Simulation summary

| Formula | Space group | Functional | Total magnetic moment per atom [Bohr magnetons per atom] |
|---|---|---|---|
| Tl2MnCoBr6 | P-3m1 | DFT (PBEsol) | 0.79 |